First-principles data

crystal  case  method  remark  result
bare amorphous HfO2  etch step *HfBr3 + HBr(g) → *HfBr3-Br + H (on 1 O), where Br is shared with Hf and Hf (HBr splitting its H-Br bond; once the site has reacted with 3 HBr), 1.19 nm² cell  ωB97M-V//r2SCAN+rVV10  not checked against measurements; a surface atom is also pulled from its site; one patch of a glass that a learned potential made; other bonds change too; the product isn't quite the equation's  ΔE_rxn (separated reactants → product) -1.50 eV
bare Co(0001)  ordered monolayer of the thiol C11H22S (R-SH → RS* + ½ H2, R = undec-10-enyl)  BEEF-vdW on rev-vdW-DF2 geometries  this kind of calculation missed its lab check  packing density with the lowest energy per molecule among 3.81, 4.76 and 5.44 3.81 molecules/nm²